Calculated properties

According to HSE06, the Zn<sub>Ga</sub>–V<sub>Ga</sub> complex in wurtzite gallium nitride (charge -1, spin 3/2, about C1 symmetry, nucleus: Ga with 4 N at 1.90 to 1.97 Å, 1.9 Å from the atom with the most spin) (remark: the isotropic part lacks core polarization) has an isotropic ⁶⁹Ga hyperfine coupling a of -35.9 MHz and an axial ⁶⁹Ga hyperfine coupling b (A∥ = a + 2b) of 0.53 MHz.